DFT results

4H-SiC in P63mc, Ge on Si's site next to interstitial H, on the quasi-cubic site of Si, net spin 0 μB at charge +1 and 1 μB at charge 0, in a metastable form at charge +1 by DD-r2SCAN (remark: one charge is never the lowest (negative U); one vibration describes it poorly; such values missed their lab check) => Huang–Rhys factor S for relaxation in charge state +1 from the geometry of charge state 0 19, effective phonon energy ħΩ in charge state +1, along the +1/0 configuration coordinate 142 meV, effective phonon energy ħΩ in charge state 0, along the +1/0 configuration coordinate 71 meV